We ran r2SCAN on Fe3Pd13 [Amm2] (remark: metallic, and in good metals electrons carry most of the heat) and found that its bulk-to-shear modulus ratio is 3.00, its speed of sound (longitudinal) is 4.88 km s⁻¹, its shear-wave speed cs is 2.34 km s⁻¹, its average elastic wave velocity vm is 2.63 km s⁻¹, its θD is 321 K and its minimum lattice thermal conductivity is 0.89 W/m-K.
When MgMnO₂ [No. 166] is calculated with HSE06, the theoretical band gap is 3.60 eV.